Compound & Symmetry & Case & Functional & Remark & Equilibrium activation energy of diffusion by vacancies, from its most stable site [eV] \\
\hline
Ta & Im-3m & dissolved Os & DFT (r2SCAN) & this method missed its lab check on differences between solutes & 5.20 \\
iridium (Ir) & Fm$\bar{3}$m & Y dissolved & optB86b-vdW on r2SCAN geometries & the same calculation in r2SCAN missed its lab check on differences between solutes & 3.78 \\